DFT results

Sr2Ca(BO3)2 (C2/m), (20-1) surface, ending in O over B by r2SCAN => energy of occupied surface states above the valence band maximum 0.27 eV, isotropic surface stress f (tensile positive) -0.8 N/m
yttrium ruthenate pyrochlore, (1 0 0) surface, terminated by half a plane of Y2Ru2, with O beneath by r2SCAN => isotropic surface stress f (tensile positive) -1.4 N/m
La15GdO24 (C2), (001) surface, ending in La3GdO6 over LaO2, from the bulk band edges by r2SCAN => valence band maximum below the vacuum level 4.50 eV
CuYBaTe3 (Cmcm), (0 1 1) surface, Cu-terminated, with Te beneath by r²SCAN+rVV10 => γ_surf 0.52 J m-2
Nb8SrO14 (Pbam), (1 1 0) surface, Nb-terminated, with 2 O beneath, from the bulk band edges by r2SCAN => valence band maximum below the vacuum level 4.60 eV
magnesium carbodiimide (R-3m), H at an interstitial site by r²SCAN with HSE06 band edges => E_ZPL (hole capture, initial charge 0) 2.96 eV, relaxation energy for hole capture in charge state 0 2.30 eV, average phonon energy for hole capture in charge state 0 92 meV, Huang–Rhys factor S (lower bound, hole capture, q = 0) 24.9, classical energy barrier for hole capture by multiphonon emission at charge 0 0.05 eV
ZnBaGe (P6_3/mmc), neutral vacancy on the Zn sublattice, at the Zn-rich extreme by r2SCAN => formation energy without structural relaxation 1.51 eV
Ir2MnGa (Fm-3m), (110) surface, ending in Ir2MnGa over Ir2MnGa by r2SCAN => isotropic surface stress f (tensile positive) 4.4 N/m
Sr2GaAlSe5 (Cmc21), Se vacancy, site 4a at 0 0.28 0.02 by HSE06 (remark: further charges may be stable) => ε(+2/0) − Ev 1.79 eV, Ec − ε(+2/0) 0.48 eV
4H-aluminium nitride, C-on-N substitution, on the 2a site, fractional coordinates 0, 0, 0.31 by r²SCAN with HSE06 band edges => unpaired-spin count for q = +2 3, unpaired-spin count for q = +1 2, unpaired-spin count for q = 0 1, unpaired-spin count for q = -1 0.00
Zr2Si0.25Ni0.75 (I4/mcm), random alloy by r2SCAN => cell volume per atom 18.6 Å³ per atom
AlTi3N (Cmcm), (1 3 0) surface, Al-terminated, with 3 Ti beneath by r2SCAN => γ_surf 2.08 J m-2
InBa2SbSe5 (Cmc2_1), Cr-on-In substitution by r²SCAN+rVV10 with HSE06 band edges (remark: further charges may be stable; By its imaginary polar vibration the perfect crystal would distort at 0 K, and these numbers are for the undistorted form) => ZPL energy for electron capture by the 0 charge state 0.77 eV, reorganisation energy λ for electron capture by a centre of charge 0 0.55 eV, avg. phonon energy (e⁻ capture at q = 0) 18 meV, lower bound to the Huang-Rhys S factor for electron capture at a centre in charge state 0 31.3, classical barrier for electron capture by multiphonon emission at a center of charge 0 0.02 eV
indium titanate (Pnma), Ti-on-In antisite defect, Wyckoff 4c, x = 0.17, y = 0.25, z = 0.74, in the chemical potential limit that most favors the defect by r²SCAN with HSE06 band edges (remark: further charges may be stable) => E_f(q = +1, EF = E_VBM) -2.60 eV, E_f(q = 0, EF = E_VBM) 0.46 eV
BaGeSiS4 (P2_1/m), Ga-on-Ge substitution by r²SCAN+rVV10 with HSE06 band edges => ZPL energy for electron capture by the 0 charge state 1.88 eV, reorganisation energy λ for electron capture by a centre of charge 0 0.82 eV, avg. phonon energy (e⁻ capture at q = 0) 30 meV, lower bound to the Huang-Rhys S factor for electron capture at a centre in charge state 0 27.4, classical barrier for electron capture by multiphonon emission at a center of charge 0 0.34 eV, photoluminescence peak energy for radiative recombination of a conduction-band electron with the defect in charge state 0 1.06 eV
GeSiS4 (I-4), S-on-Si antisite defect by HSE06 => ε(+2/+1) − Ev 0.74 eV, Ec − ε(+2/+1) 2.84 eV, ε(+1/0) − Ev 1.32 eV, Ec − ε(+1/0) 2.26 eV, ε(0/-1) − Ev 2.39 eV, Ec − ε(0/-1) 1.19 eV
In2CuAgS4 (I-42m), small electron polaron by r2SCAN (remark: no self-trapped carrier was found) => stabilisation energy of the self-trapped state 0.00 eV
Ni0.25Mg0.75Ta2O6 (P4_2/mnm), disordered solid solution by r²SCAN+U => average Ni–O nearest-neighbor distance 2.09 Å, average Mg–O nearest-neighbor distance 2.09 Å
Zn2CaSb2 (P-3m1), (10-11) surface, Zn-terminated, with Sb beneath, from the bulk band edges by HSE06 => valence band maximum below the vacuum level 3.93 eV
Ir2NbTi (P4/mmm), (1 0 2) surface, Ir-terminated, with TiNb beneath by r2SCAN => isotropic surface stress f (tensile positive) 4.0 N/m
Al6Fe (Cmcm), (1 1 1) surface, Al-terminated, with Al and Al beneath by r2SCAN => Al surface-atom displacement along the outward normal, referenced to the slab center -0.13 Å
GaSr2SbO6 (Fm-3m), (1 1 1) surface, terminated by half a plane of Ga, with SrO3 beneath, from the bulk band edges by HSE06 => CBM depth below vacuum 2.82 eV
wurtzite InP (P63mc), In on P's site by r²SCAN+rVV10 with HSE06 band edges => PL FWHM (300 K, hole capture, initial charge -1) 0.22 eV
SnLi2Se3 (Cc), migration of the Li vacancy, ion charge: 1, path: the easiest by r²SCAN+rVV10 on a learned potential's paths => migration barrier 0.42 eV